Simulation summary

As1 N1 O1 Th2 (space group P3m1), biaxially strained by +1% in the (0001) plane / r2SCAN / strain normal to the (0001) plane: -0.762 %
2H-SnS2 (space group P-3m1), biaxially strained by -4.5% in the (0001) plane / r2SCAN+D3(BJ) / strain normal to the (0001) plane: 2.994 %
Al2 Ga2 N3 P1 (space group P3m1), biaxially strained by -0.8% in the (0001) plane / r2SCAN / strain normal to the (0001) plane: 0.445 %
Cl1 F1 I1 La1 (space group R3m), biaxially strained by -0.75% in the (0001) plane / HSE06+D3 / strain normal to the (0001) plane: 0.554 %
NaCaLuH6 (space group P-6), -1.5% biaxial strain in the (0001) plane / r2SCAN / strain normal to the (0001) plane: 0.503 %
Pt2 Sc1 Zn3 (space group P6/mmm), biaxially strained by +0.5% in the (0001) plane / r2SCAN / strain normal to the (0001) plane: -0.358 %
Ge1 Se1 Sn1 Te1 (space group R3m), biaxially strained by -1.5% in the (0001) plane / r2SCAN / strain normal to the (0001) plane: 2.302 %
Ga4 In1 Sb5 (space group R3m), biaxially strained by -1.2% in the (0001) plane / r2SCAN / strain normal to the (0001) plane: 0.569 %
N4 Zr3 (space group R-3m), biaxially strained by -1.6% in the (0001) plane / r2SCAN / strain normal to the (0001) plane: 1.498 %
As1 B3 P1 Sb1 (space group P3m1), biaxially strained by -1.5% in the (0001) plane / r2SCAN / strain normal to the (0001) plane: 0.351 %
Mo1 V6 (space group R-3), biaxially strained by -1.5% in the (0001) plane / r2SCAN / strain normal to the (0001) plane: 2.386 %
As3 Ga4 In1 P2 (space group R3m), biaxially strained by +1.2% in the (0001) plane / HSE06 / strain normal to the (0001) plane: -0.531 %
Cl3 Pu1 (space group P6_3/m), biaxially strained by +1.5% in the (0001) plane / PBEsol / strain normal to the (0001) plane: -1.312 %
Mg1 S2 Se1 Zn2 (space group P3m1), biaxially strained by -0.5% in the (0001) plane / PBEsol / strain normal to the (0001) plane: 0.355 %
Sc2CH2 (space group P-3m1), +0.5% biaxial strain in the (0001) plane / r2SCAN / strain normal to the (0001) plane: -0.280 %
alpha-B, biaxially strained by +2.4% in the (0001) plane / r2SCAN / strain normal to the (0001) plane: -0.295 %
Ba1 Pd1 Zn2 (space group R-3m), biaxially strained by +1.2% in the (0001) plane / r2SCAN / strain normal to the (0001) plane: -0.691 %
O2 Pd1 (space group P6_3mc), biaxially strained by +0.5% in the (0001) plane / r2SCAN+D3(BJ) / strain normal to the (0001) plane: -0.656 %
r-BN (space group R3m), biaxially strained by -1.5% in the (0001) plane / r2SCAN+rVV10 / strain normal to the (0001) plane: -0.114 %
In1 S2 Sc1 (space group R3m), biaxially strained by -3.6% in the (0001) plane / HSE06 / strain normal to the (0001) plane: 1.547 %
Al2AsSb (space group P3m1), -1% biaxial strain in the (0001) plane / r2SCAN / strain normal to the (0001) plane: 0.436 %
B1 Pt2 (space group P6_3/mmc), biaxially strained by +0.75% in the (0001) plane / r2SCAN / strain normal to the (0001) plane: -0.646 %
3R-LaCuO2, biaxially strained by +1.2% in the (0001) plane / HSE06 / strain normal to the (0001) plane: -0.856 %
Hf2PbC (space group P63/mmc), +1.5% biaxial strain in the (0001) plane / r2SCAN / strain normal to the (0001) plane: -0.863 %